{"formula": "calcium iridium nickel phosphide (Ca₂IrNi₃P₄)", "sg": "P4̄m2", "case": "external pressure of 8 GPa", "xc": "DFT-r2SCAN", "density of states within about 0.2 eV of the Fermi level [states/eV per atom]": 0.491}
{"formula": "CS₂ (carbon disulphide)", "sg": "P6₃/mmc", "case": "external pressure of 1.5 GPa", "xc": "r²SCAN+D3(BJ)", "density of states within about 0.2 eV of the Fermi level [states/eV per atom]": 0.583, "enthalpy relative to the Pnma structure [meV/atom]": 1452}
{"formula": "Au-Cu-Al compound AuCu₂Al", "sg": "P4/mmm", "xc": "TM", "density of states within about 0.2 eV of the Fermi level [states/eV per atom]": 0.305, "mean Fermi velocity [10⁵ m/s]": 10.69}
{"formula": "lanthanum zirconium oxide (La₂ZrO₂)", "sg": "I4/mmm", "xc": "PBEsol+U+SOC", "density of states within about 0.2 eV of the Fermi level [states/eV per atom]": 1.564}
{"formula": "Rh3Co4Ni", "sg": "Pm", "case": "+4.5% shear strain between [100] and [010]", "xc": "DFT-PBEsol", "density of states within about 0.2 eV of the Fermi level [states/eV per atom]": 1.431, "spin polarisation near the Fermi level [%]": -17.37, "largest spin moment on one atom [μB]": 1.752, "energy relative to the unstrained cell [meV/atom]": 4.997, "shear stress [GPa]": 3.136}
{"formula": "NbHf2Se2Te4", "sg": "P3m1", "case": "on the lattice of NbMo2Se2Te4", "xc": "DFT-r2SCAN", "density of states within about 0.2 eV of the Fermi level [states/eV per atom]": 0.763}
{"formula": "Nb₂MnFeIr₂Al₂", "sg": "P4̄m2", "case": "(001) plane strained biaxially by +1.5%", "xc": "MS1", "density of states within about 0.2 eV of the Fermi level [states/eV per atom]": 0.202, "spin polarisation near the Fermi level [%]": 87.36, "largest spin moment on one atom [μB]": 1.364, "energy relative to the unstrained cell [meV/atom]": 6.999, "mean in-plane stress, positive in tension [GPa]": 5.243}
{"formula": "Eu3SnZnTe5", "sg": "R3m", "xc": "DFT-r2SCAN", "remark": "doubtful: the average over energy may be far from the value at the Fermi level itself, and can even change the other way", "density of states within about 0.2 eV of the Fermi level [states/eV per atom]": 0.917, "spin polarisation near the Fermi level [%]": 95.75}
{"formula": "TiNi", "sg": "P4/nmm", "xc": "DFT-PBEsol", "density of states within about 0.2 eV of the Fermi level [states/eV per atom]": 1.234, "mean Fermi velocity [10⁵ m/s]": 2.208}
{"formula": "Ti-Co-Ga compound TiCoGa₂", "sg": "Cmcm", "xc": "DFT-PBEsol", "density of states within about 0.2 eV of the Fermi level [states/eV per atom]": 0.548, "shear modulus (Hill average) [GPa]": 63.26, "Young's modulus (Hill average) [GPa]": 166.6, "Poisson's ratio (Hill average)": 0.317, "longitudinal speed of sound in a polycrystal [km/s]": 5.639, "transverse speed of sound in a polycrystal [km/s]": 2.918}
{"formula": "zirconium manganese germanide (ZrMnGe)", "sg": "P6̄2m", "case": "parallel spin alignment", "xc": "AM05", "density of states within about 0.2 eV of the Fermi level [states/eV per atom]": 0.725, "spin polarisation near the Fermi level [%]": 13.13, "largest spin moment on one atom [μB]": 2.642}
{"formula": "EuZnSbF", "sg": "P4/nmm", "case": "[001], [100] shear strain component = +1.5%", "xc": "PBEsol+SOC", "density of states within about 0.2 eV of the Fermi level [states/eV per atom]": 1.260, "largest spin moment on one atom [μB]": 6.576, "largest orbital moment on one atom, in size [μB]": 0.205}
{"formula": "Hf-Ru-Zn compound Hf₃Ru₄Zn", "sg": "R3̄m", "case": "(0001) plane strained biaxially by +2%", "xc": "DFT-HSE06", "density of states within about 0.2 eV of the Fermi level [states/eV per atom]": 0.333, "energy relative to the unstrained cell [meV/atom]": 13.85, "mean in-plane stress, positive in tension [GPa]": 6.983}
{"formula": "Mg-Ir-Ga compound MgIr₂Ga₂", "sg": "P4/mbm", "xc": "WC", "density of states within about 0.2 eV of the Fermi level [states/eV per atom]": 0.251}
{"formula": "Ir-Co compound Ir₇Co", "sg": "Fm3̄m", "xc": "DFT-HSE06", "density of states within about 0.2 eV of the Fermi level [states/eV per atom]": 0.561, "spin polarisation near the Fermi level [%]": -7.51, "shear modulus (Hill average) [GPa]": 222.5, "Young's modulus (Hill average) [GPa]": 551.0, "elastic constant C11 [GPa]": 575.9, "elastic constant C12 [GPa]": 238.4}
{"formula": "Hf-Pd compound HfPd₈", "sg": "I4/mmm", "case": "+2% [001] uniaxial strain", "xc": "r²SCAN-L", "density of states within about 0.2 eV of the Fermi level [states/eV per atom]": 0.942}
{"formula": "zirconium sulfide (Zr₅S₄)", "sg": "I4/m", "case": "ε_biax = +1.5% in the (001) plane, all other strains zero", "xc": "DFT-r2SCAN", "density of states within about 0.2 eV of the Fermi level [states/eV per atom]": 0.727, "energy relative to the unstrained cell [meV/atom]": 5.594, "mean in-plane stress, positive in tension [GPa]": 2.869}
{"formula": "niobium tin selenide (NbSn₂Se₆)", "sg": "C2/m", "case": "external pressure of 1 GPa", "xc": "r²SCAN+D3(BJ)", "density of states within about 0.2 eV of the Fermi level [states/eV per atom]": 0.202}
{"formula": "IrCoGe₂Si₂", "sg": "R3̄m", "xc": "r²SCAN-L", "density of states within about 0.2 eV of the Fermi level [states/eV per atom]": 0.364}
{"formula": "Y-Pt-Ga compound Y₄Pt₄Ga", "sg": "C2/m", "xc": "r²SCAN+rVV10", "density of states within about 0.2 eV of the Fermi level [states/eV per atom]": 0.573}
{"formula": "nickel indium tin antimonide (Ni₄InSn₂Sb)", "sg": "Pmm2", "xc": "DFT-PBEsol", "density of states within about 0.2 eV of the Fermi level [states/eV per atom]": 0.516, "shear modulus (Hill average) [GPa]": 46.90, "Young's modulus (Hill average) [GPa]": 125.1, "Poisson's ratio (Hill average)": 0.333, "longitudinal speed of sound in a polycrystal [km/s]": 4.513, "transverse speed of sound in a polycrystal [km/s]": 2.256}
{"formula": "Mn3FeB3C", "sg": "Pm", "xc": "DFT-r2SCAN", "density of states within about 0.2 eV of the Fermi level [states/eV per atom]": 0.444, "spin polarisation near the Fermi level [%]": -7.33, "largest spin moment on one atom [μB]": 2.453}
{"formula": "Pt-Ag compound PtAg₃", "sg": "P6₃/mmc", "case": "input structure in space group P63/mmc", "xc": "SOGGA", "density of states within about 0.2 eV of the Fermi level [states/eV per atom]": 0.297, "energy relative to the I4/mmm structure [meV/atom]": 183.8}
{"formula": "Lu-Pd-Ni compound Lu₃PdNi₂", "sg": "P4/mmm", "case": "(100) plane strained biaxially by -1%", "xc": "DFT-PBEsol", "density of states within about 0.2 eV of the Fermi level [states/eV per atom]": 0.588, "energy relative to the unstrained cell [meV/atom]": 1.779, "mean in-plane stress, positive in tension [GPa]": -1.690}
{"formula": "Ru-Ni compound Ru₅Ni", "sg": "Cmmm", "xc": "DFT-PBEsol", "density of states within about 0.2 eV of the Fermi level [states/eV per atom]": 0.999, "shear modulus (Hill average) [GPa]": 180.8, "Young's modulus (Hill average) [GPa]": 456.3, "Poisson's ratio (Hill average)": 0.262, "longitudinal speed of sound in a polycrystal [km/s]": 6.814, "transverse speed of sound in a polycrystal [km/s]": 3.869}
{"formula": "iron nickel sulfide (FeNi₃S₄)", "sg": "P4̄3m", "case": "(001) plane strained biaxially by +1%", "xc": "DFT (LDA)", "density of states within about 0.2 eV of the Fermi level [states/eV per atom]": 0.602, "spin polarisation near the Fermi level [%]": 46.01, "largest spin moment on one atom [μB]": 0.640}
{"formula": "Ta-Nb-Pd compound TaNbPd", "sg": "P4/nmm", "xc": "DFT-r2SCAN", "density of states within about 0.2 eV of the Fermi level [states/eV per atom]": 0.735}
{"formula": "CoNi₃SiGe", "sg": "P3m1", "case": "external pressure of 3 GPa", "xc": "WC", "density of states within about 0.2 eV of the Fermi level [states/eV per atom]": 0.567}
{"formula": "Zr-Ni compound Zr₃Ni", "sg": "Pm3̄n", "xc": "DFT-r2SCAN", "density of states within about 0.2 eV of the Fermi level [states/eV per atom]": 1.204, "elastic constant C11 [GPa]": 169.2, "elastic constant C12 [GPa]": 84.70, "elastic constant C44 [GPa]": -17.40}
{"formula": "Fe-Co-Pt compound Fe₃CoPt₂", "sg": "P2/m", "xc": "TM", "density of states within about 0.2 eV of the Fermi level [states/eV per atom]": 0.537, "spin polarisation near the Fermi level [%]": -37.98, "largest spin moment on one atom [μB]": 2.877}
{"formula": "IrCo3", "sg": "Pm-3m", "case": "on the lattice of IrPd3", "xc": "DFT (LDA)", "remark": "doubtful", "density of states within about 0.2 eV of the Fermi level [states/eV per atom]": 1.551}
{"formula": "molybdenum manganese telluride (MoMn₃Te₄)", "sg": "P4̄3m", "xc": "DFT-PBEsol", "remark": "doubtful", "density of states within about 0.2 eV of the Fermi level [states/eV per atom]": 0.993, "spin polarisation near the Fermi level [%]": 5.25, "largest spin moment on one atom [μB]": 3.378}